Simulation summary

We ran r²SCAN+rVV10 on GaOF in #59 and found that its bulk modulus is 81 GPa.
We ran r²SCAN on CaY2Au6 in P6/mmm and found that its bulk modulus is 88 GPa.